Computed values

PBEsol predicts that Zn11Cr4TiN16 (P-4, No. 81) has a formation energy of -0.30 eV/atom.
r2SCAN+rVV10 gives Mg4In14Sb17 (P3m1) a formation energy of -0.23 eV/atom.
r2SCAN gives ErZrSbO5 (P2/c, No. 13) a formation energy of -3.04 eV/atom.
r2SCAN predicts that MnCo2As (P4/nmm) has a formation energy of -0.23 eV/atom.